- Ga₃AsSb₂ (100) surface in I4̄m2, thickness t = 4.2 Å: AM05 (remark: doubtful: it includes the strain energy of another functional's geometry) surface energy per unit area 0.44 J/m2
- cadmium mercury telluride CdHgTe₂ in Pmc2₁, (110) face, thickness t = 11.9 Å: r²SCAN surface energy per unit area 0.17 J/m2
- magnesium zinc selenide MgZn₂Se₃ in P3m1, (112̄0) face, thickness t = 6.1 Å: SevenNet-l3i5 (machine-learned potential) surface energy per unit area 0.42 J/m2
- TaWMo in Amm2, (010) surface, 4.5 Å film: WC (remark: doubtful: it includes the strain energy of another functional's geometry) surface energy per unit area 3.29 J/m2
- titanium vanadium oxide TiVO₄ in I4̄m2, (100) face, thickness t = 7.5 Å: GGA-PBE surface energy per unit area 0.41 J/m2
- intermetallic MgZr (112̄0) surface in R3̄m, thickness t = 6.1 Å: PET-OMat-S (machine-learned potential) surface energy per unit area 1.23 J/m2
- zinc-blende CdSe in F-43m, (110) surface, 17.2 Å film: RPBE (remark: doubtful: it includes the strain energy of another functional's geometry) surface energy per unit area 0.17 J/m2
- C54 TiSi2 in Fddd, (010) surface, 6.1 Å film: PET-OMat-S (machine-learned potential) surface energy per unit area 1.83 J/m2
- calcium nickel silicide CaNi₂Si in P6₃/mmc, (101̄0) face, thickness t = 6.8 Å: GGA-PBE (remark: doubtful: it includes the strain energy of another functional's geometry) surface energy per unit area 1.64 J/m2
- PtNiGeSi in Pmn21, (100) surface, 3.6 Å film: GGA-PBE surface energy per unit area 1.09 J/m2
- TiTaC2 in R-3m, (11-20) surface, 4.6 Å film: r²SCAN (remark: doubtful: it includes the strain energy of another functional's geometry) surface energy per unit area 3.88 J/m2
- Cd₅S₃SeTe (112̄0) surface in R3m, thickness t = 6.4 Å: r²SCAN (remark: doubtful: it includes the strain energy of another functional's geometry) surface energy per unit area 0.38 J/m2
- HfMoCN (112̄0) surface in P3m1, thickness t = 5.9 Å: PET-OMat-S (machine-learned potential) surface energy per unit area 2.40 J/m2
- titanium ruthenium germanide TiRuGe in P4/nmm, (001) face, thickness t = 12.1 Å: revPBE surface energy per unit area 0.84 J/m2
- fcc copper (110) surface, thickness t = 5.0 Å: r2SCAN+rVV10 surface energy per unit area 2.13 J/m2; vs observed: Cu (Fm-3m): mean surface energy = 1.78 J/m²
- barium copper phosphide BaCuP in P6₃/mmc, (112̄0) face, thickness t = 6.1 Å: LDA surface energy per unit area 0.92 J/m2
- corundum (aluminium oxide), (101̄1) face, thickness t = 9.9 Å: SevenNet-l3i5 (machine-learned potential) surface energy per unit area 2.02 J/m2; vs observed: Al2O3 (R-3c): mean surface energy = 1 J/m² (from equilibrium with liquid nickel, sessile drop)
- HfO2 in P42/nmc, (100) surface, 5.3 Å film: GGA-PBE (remark: doubtful: it includes the strain energy of another functional's geometry) surface energy per unit area 1.81 J/m2
- zinc-blende tantalum(IV) carbide (110) surface, thickness t = 5.1 Å: r²SCAN surface energy per unit area 2.36 J/m2; vs observed: TaC (phase not stated): mean surface energy = 1.29 J/m² (1373 K)
- PtAg in P-6m2, (11-20) surface, 7.0 Å film: GGA-PBE surface energy per unit area 1.34 J/m2
- intermetallic IrCo₂Al (010) surface in Immm, thickness t = 6.1 Å: GGA-PBEsol surface energy per unit area 2.20 J/m2
- intermetallic TiAg (100) surface in P4/nmm, thickness t = 4.3 Å: r²SCAN surface energy per unit area 1.84 J/m2
- lithium carbide LiC in Immm, (100) face, thickness t = 5.4 Å: LDA (remark: doubtful: it includes the strain energy of another functional's geometry) surface energy per unit area 0.63 J/m2
- SnSiO4 in P-421m, (100) surface, 8.9 Å film: PET-OMat-S (machine-learned potential) surface energy per unit area 0.75 J/m2